Computed values

TiAl3-type Pd₃In (I4/mmm), tungsten-on-palladium substitution (WPd) (site 2 of 2), 1/24 substitution by BEEF-vdW -> DOS near EF (about ±0.4 eV) 0.523 states/eV per atom